Computed values

HSE06 hybrid DFT predicts that oxygen vacancy in amorphous In–Ga–Zn–O (In:Ga:Zn = 3:1:2) (sample mean, E<sub>F</sub> at the conduction-band edge, referenced to ½O<sub>2</sub>) (remark: a learned potential made the glass; not checked against measurements) has a lowest formation energy plus long-range migration barrier (charge +2) of 2.95 eV.
LAK on r²SCAN geometries gives an In atom (neighbours O at 2.05, 2.11, 2.15, 2.15 and 2.26 Å; nearest metal Zn at 3.02 Å; 3.24 Å from the defect) at interstitial H (charge 0; as H on metal; nearest metals Zn at 1.7 Å, Zn at 1.8 Å, In at 2.4 Å, Zn at 2.5 Å and In at 3.2 Å) in amorphous-phase InGaZnO<sub>4</sub> (remark: a learned potential made the glass; the isotropic part lacks core polarization; this form is never the stable one in HSE06) an isotropic ¹¹⁵In hyperfine coupling of -43.8 MHz, a principal ¹¹⁵In hyperfine value (smallest in size) of -41.9 MHz, a principal ¹¹⁵In hyperfine value (middle in size) of -42.8 MHz and a principal ¹¹⁵In hyperfine value (largest in size) of -46.7 MHz.
PBEsol on r²SCAN geometries predicts that an N vacancy (in the electrode's outer plane; nearest its centre are O at 0.1 Å, Ti at 2.1 Å and Ti at 2.1 Å) in a stack of monoclinic ZrO2(010) between TiN(001) electrodes with 5.5 more O per nm² (remark: atoms' shifts narrowly missed their lab check; one small model of the interface; includes a wider rearrangement of the stack; atoms move off their sites) has an initial-state O 1s binding-energy shift caused by the defect (one atom 0.1 Å from the defect's centre) of 0.82 eV, an initial-state Ti 2p binding-energy shift caused by the defect (one atom 2.1 Å from the defect's centre, the lower in value of 2 sorts there) of 0.02 eV, an initial-state Ti 2p binding-energy shift caused by the defect (one atom 2.1 Å from the defect's centre, the higher in value of 2 sorts there) of 0.08 eV, an initial-state Ti 2p binding-energy shift caused by the defect (one atom 2.2 Å from the defect's centre) of -0.46 eV, an initial-state Ti 2p binding-energy shift caused by the defect (one atom 2.3 Å from the defect's centre) of 0.09 eV and an initial-state Ti 2p binding-energy shift caused by the defect (one atom 2.4 Å from the defect's centre) of 0.26 eV.
HSE06+rVV10 on r²SCAN+rVV10 geometries predicts that one Ir atom on free-standing monolayer h-BN with a single B vacancy whose 3 rim atoms are replaced by O (where it lands, in a periodic sheet of 71 atoms) has a highest filled level relative to the vacuum (on the atom's side) of -5.41 eV and a lowest empty level relative to the vacuum (on the atom's side) of -2.65 eV.
DFT-LDA predicts that polar orthorhombic (Pca21) Hf0.5Zr0.5O2 with Gd on 3.12% of the cation sites, Ga on 3.12% of the cation sites and compensating vacancies on 1.56% of the O sites (stress-free, one quasi-random Hf15Zr15GdGaO63 cell, uniform polarization reversal with the polar and spacer layers swapping roles) (remark: the same calculation in r2SCAN+rVV10 missed its lab check; real films switch at far lower fields) has an intrinsic coercive field from the path's steepest slope (forward) of 8.3 MV/cm and an intrinsic coercive field from the path's steepest slope (backward) of 8.1 MV/cm.
PBE0-D3(BJ)//ωB97X-D3(BJ) predicts that Cl⁻ formation from gaseous SiCl<sub>2</sub>(NH<sub>3</sub>) by electron-induced ion-pair dissociation, leaving SiCl(NH<sub>3</sub>)⁺ (remark: not checked against measurements) has a thermochemical threshold energy at 0 K of 7.15 eV.
PBE0-D3(BJ)//ωB97X-D3(BJ) predicts that the gas-phase ion-pair formation e⁻ + GaCl(NMe3) → Ga(NMe3)⁺ + Cl⁻ + e⁻ (remark: not checked against measurements) has a thermochemical threshold energy at 0 K of 6.01 eV.
r²SCAN+rVV10 predicts that a single W adatom on 1 ML pseudomorphic Au/Ru(0001) (remark: not checked against measurements; the adatom is metastable, as it's lower once it enters or rearranges the surface; functionals disagree on its spin; the added element's arrangement is assumed) has a hopping diffusion barrier in the easiest direction of 0.131 eV and a barrier for exchange with a surface atom of 0.475 eV.